| Crystal | Case | Method | Remark | Total electron-impact ionization cross section at 100 eV [Å²] | Total electron-impact ionization cross section at 200 eV [Å²] | Total electron-impact ionization cross section at 500 eV [Å²] | Total electron-impact ionization cross section at 1000 eV [Å²] |
|---|---|---|---|---|---|---|---|
| gaseous AsOF | name: fluorooxoarsenic | binary-encounter-Bethe (BEB) theory on Hartree-Fock orbitals with an ωB97M-V threshold | not checked against measurements | 5.27 | 4.53 | 2.84 | 1.76 |
| gaseous PtO2 | name: platinum dioxide | binary-encounter-Bethe (BEB) theory on Hartree-Fock orbitals with an ωB97M-V threshold | not checked against measurements; its ionization threshold is unsure; Hartree-Fock's electronic state may differ from DFT's | 6.86 | 5.97 | 3.80 | 2.38 |
| gaseous BMeBr2 | name: dibromo(methyl)borane | binary-encounter-Bethe (BEB) theory on Hartree-Fock orbitals with an ωB97M-V threshold | not checked against measurements | 11.6 | 8.81 | 5.00 | 2.99 |
| gaseous SiF3(SMe) | name: trifluoro(methanethiolato)silane | binary-encounter-Bethe (BEB) theory on Hartree-Fock orbitals with an ωB97M-V threshold | not checked against measurements | 10.4 | 8.86 | 5.51 | 3.43 |
| gaseous TaCl5(C2H4) | name: pentachloro(ethylene)tantalum | binary-encounter-Bethe (BEB) theory on Hartree-Fock orbitals with an ωB97M-V threshold | not checked against measurements; Hartree-Fock's electronic state may differ from DFT's | 22.5 | 17.7 | 10.3 | 6.19 |
| gaseous FCO | name: fluoroformyl radical | binary-encounter-Bethe (BEB) theory on Hartree-Fock orbitals with an ωB97M-V threshold | not checked against measurements | 3.62 | 3.30 | 2.16 | 1.37 |
| gaseous BCl2(NSi2H6) | name: dichloro(disilylamino)borane | binary-encounter-Bethe (BEB) theory on Hartree-Fock orbitals with an ωB97M-V threshold | not checked against measurements | 16.2 | 12.5 | 7.16 | 4.29 |
| gaseous CrO2Cl(NH2) | name: amidochlorodioxochromium | binary-encounter-Bethe (BEB) theory on Hartree-Fock orbitals with an ωB97M-V threshold | not checked against measurements; its ionization threshold is unsure; Hartree-Fock's electronic state may differ from DFT's | 10.4 | 8.84 | 5.51 | 3.42 |
| gaseous RuF3(OH) | name: trifluoro(hydroxo)ruthenium | binary-encounter-Bethe (BEB) theory on Hartree-Fock orbitals with an ωB97M-V threshold | not checked against measurements; its ionization threshold is unsure; Hartree-Fock's electronic state may differ from DFT's; a ground state's spin is unsure | 7.96 | 7.42 | 4.96 | 3.17 |
| gaseous BH2(vinyl) | name: vinylborane | binary-encounter-Bethe (BEB) theory on Hartree-Fock orbitals with an ωB97M-V threshold | not checked against measurements | 7.02 | 5.48 | 3.18 | 1.92 |
| gaseous WSF4 | name: tetrafluorosulfidotungsten | binary-encounter-Bethe (BEB) theory on Hartree-Fock orbitals with an ωB97M-V threshold | not checked against measurements; Hartree-Fock's electronic state may differ from DFT's | 9.95 | 8.83 | 5.70 | 3.60 |
| gaseous MgClBr | name: bromochloromagnesium | binary-encounter-Bethe (BEB) theory on Hartree-Fock orbitals with an ωB97M-V threshold | not checked against measurements | 9.13 | 6.77 | 3.76 | 2.23 |
| gaseous CFBr3 | name: tribromofluoromethane | binary-encounter-Bethe (BEB) theory on Hartree-Fock orbitals with an ωB97M-V threshold | not checked against measurements | 12.9 | 10.1 | 5.87 | 3.54 |
| gaseous ScCl3(PH3) | name: trichloro(phosphine)scandium | binary-encounter-Bethe (BEB) theory on Hartree-Fock orbitals with an ωB97M-V threshold | not checked against measurements; Hartree-Fock's electronic state may differ from DFT's | 16.0 | 12.3 | 7.08 | 4.25 |
| gaseous GeOCl | name: chlorooxogermanium | binary-encounter-Bethe (BEB) theory on Hartree-Fock orbitals with an ωB97M-V threshold | not checked against measurements; its ionization threshold is unsure | 6.96 | 5.49 | 3.21 | 1.94 |
| gaseous AlMe2(CF3) | name: dimethyl(trifluoromethyl)aluminium | binary-encounter-Bethe (BEB) theory on Hartree-Fock orbitals with an ωB97M-V threshold | not checked against measurements | 12.3 | 10.4 | 6.43 | 3.99 |